Computed values

With TM, we obtain for a film with its surfaces parallel to the (001) planes of RhNbO4 (around 13 Å in thickness, indices relative to the ordered structure's axes, outermost O exchanged for S) an electron affinity of 5.51 eV.
Calculations on La4Cs4SeS3Te4 (R3m) with PET-OMAD-S (machine-learned potential) yield a bulk modulus of 30 GPa.